Simulation summary

According to HSE06 ΔSCF on r2SCAN geometries, Ta incorporated on the Ga sublattice in IGZO (P2/m) (Ga and Zn ordered in rows, charge +2, atom: Zn with 4 O at 1.92 to 2.07 Å, 3.3 Å from the defect) (remark: such values missed their lab check, which had only other elements) has a binding-energy shift of the Zn 2p photoemission peak from its position in the defect-free material of 0.95 eV.